Simulation summary

rev-vdW-DF2 predicts that InBAl2As4 (Pm) (-2.4% axial strain in the [100] direction) has a hole effective mass (harmonic mean over directions) of 0.176 mₑ.